{"compound": "niobium vanadium silicide NbVSi", "space_group": "Pnma", "method": "r2SCAN", "formation energy per atom [eV atom⁻¹]": -0.71}
{"compound": "lithium manganese phosphide LiMnP", "space_group": "P4/nmm", "method": "r2SCAN", "formation energy per atom [eV atom⁻¹]": -0.77}
{"compound": "cesium potassium phosphide Cs2KP", "space_group": "F-43m", "method": "r2SCAN+rVV10", "formation energy per atom [eV atom⁻¹]": -0.33}
{"compound": "potassium nickel aluminum fluoride KNiAlF6", "space_group": "C2/m", "method": "r2SCAN+rVV10", "formation energy per atom [eV atom⁻¹]": -3.19}
{"compound": "cesium lanthanum indium chloride Cs2LaInCl6", "space_group": "Fm-3m", "method": "r2SCAN", "formation energy per atom [eV atom⁻¹]": -2.19}
{"compound": "Zr4Rh7Ge6", "space_group": "Im-3m", "method": "r2SCAN", "formation energy per atom [eV atom⁻¹]": -0.91}
{"compound": "GdCuOSe", "space_group": "P4/nmm", "method": "PBE", "formation energy per atom [eV atom⁻¹]": -1.95}
{"compound": "Nd2ZnO4", "space_group": "I-4m2", "method": "r2SCAN", "formation energy per atom [eV atom⁻¹]": -2.98}
{"compound": "CsFeSeS", "space_group": "C2/m", "method": "r2SCAN+rVV10", "formation energy per atom [eV atom⁻¹]": -1.05}
{"compound": "chromium sulfide Cr3S4", "space_group": "I41/amd", "experiment": "Cr3S4 (brezinaite, C2/m): formation enthalpy = -599.2 kJ/mol (298.15 K)", "method": "r2SCAN", "formation energy per atom [eV atom⁻¹]": -1.00}
{"compound": "scandium vanadium carbide ScVC2", "space_group": "R-3m", "method": "r2SCAN", "formation energy per atom [eV atom⁻¹]": -0.57}
{"compound": "barium iron aluminum oxide BaFeAlO4", "space_group": "Pm", "method": "r2SCAN+U", "formation energy per atom [eV atom⁻¹]": -2.76}
{"compound": "SrGeOTeS", "space_group": "P212121", "method": "HSE06+D3", "formation energy per atom [eV atom⁻¹]": -1.54}
{"compound": "sodium tantalum selenide NaTaSe3", "space_group": "Pnma", "system": "no spin", "method": "r2SCAN", "formation energy per atom [eV atom⁻¹]": -1.00}
{"compound": "Sc-V-Ir compound ScVIr2", "space_group": "I4/mmm", "method": "PBE", "formation energy per atom [eV atom⁻¹]": -0.54}
{"compound": "Cs2LiVO4", "space_group": "Cmc21", "method": "r2SCAN+rVV10", "formation energy per atom [eV atom⁻¹]": -2.50}
{"compound": "K2RuSbO6", "space_group": "R-3", "method": "r2SCAN", "formation energy per atom [eV atom⁻¹]": -1.56}
{"compound": "Ga2GeO5", "space_group": "Pnnm", "method": "r2SCAN+rVV10", "formation energy per atom [eV atom⁻¹]": -2.02}
{"compound": "vanadium fluoride VF3", "space_group": "I4132", "experiment": "VF3 (R-3c): formation enthalpy = -319 kcal/mol (298 K)", "method": "r2SCAN+U", "formation energy per atom [eV atom⁻¹]": -3.06}
{"compound": "AgCN", "space_group": "R3m", "experiment": "formation enthalpy = 33.8 kcal/mol (298 K)", "method": "r2SCAN+rVV10", "formation energy per atom [eV atom⁻¹]": 0.49}
{"compound": "cesium niobium sulfide CsNbS3", "space_group": "P63mc", "method": "r2SCAN+rVV10", "formation energy per atom [eV atom⁻¹]": -1.31}
{"compound": "RbCuBr4", "space_group": "C2/c", "method": "r2SCAN+rVV10", "formation energy per atom [eV atom⁻¹]": -0.85}
{"compound": "RbInTe2", "space_group": "I4/mcm", "method": "HSEsol", "formation energy per atom [eV atom⁻¹]": -0.83}
{"compound": "nickel titanium oxide Ni2TiO4", "space_group": "Cmmm", "method": "r2SCAN", "formation energy per atom [eV atom⁻¹]": -2.01}